We ran BEEF-vdW on CoCuO3 (space group R-3) and found that its N(E) within ~0.4 eV of EF is 0.839 states/eV per atom.

We ran optB86b-vdW on the (110) CuMo surface (space group P4/mmm, tetragonal) (7.2 Å thick layer) and found that its N(E) within ~0.2 eV of EF is 0.864 states/eV per atom.

We ran SCAN+rVV10 on Ni incorporated on the Co sublattice (NiCo) in PtCoF6 (space group R-3, rhombohedral) (substitution level 1/4) and found that its net spin magnetic moment per cell is 11 Bohr magnetons and its largest on-site spin moment is 2.741 Bohr magnetons.

We ran HSEsol on MnRh3Ga2 (space group P-3m1) and found that its calculated Eg is 0.00 eV.